First-principles data

Crystal, Symmetry, System, Method, Remark, Result
2H-aluminum nitride, -, "Pt_Al, total magnetic moment 1 μB for q = -2 and 0 μB for q = -3", HISS, such values missed their lab check, emission FWHM at 0 K for electron capture in charge state -2 0.39 eV; emission bandwidth at 0 K for hole capture by a center of charge -3 0.44 eV
2H-tungsten diselenide, "P63/mmc, No. 194", "Re_W, total magnetic moment 1 μB for q = 0 and 0 μB for q = -1", hybrid DFT (HSE06), such values missed their lab check, emission bandwidth at 0 K for hole capture by a center of charge -1 0.13 eV
monoclinic zirconia, "P21/c, No. 14", "N_i, total magnetization (μB): 1 for q = 0, 0 for q = -1, metastable minimum for q = 0", hybrid DFT (HSE06), one charge is never the lowest (negative U); such values missed their lab check, emission FWHM at 0 K for electron capture in charge state 0 0.55 eV
hexagonal lanthanum oxide, -, "Si_La, total magnetic moment 0 μB for q = +1 and 1 μB for q = 0", DD-r²SCAN, one charge is never the lowest (negative U); depends on the cell's size; the host also self-traps holes; such values missed their lab check, emission bandwidth at 0 K for hole capture by a center of charge 0 0.47 eV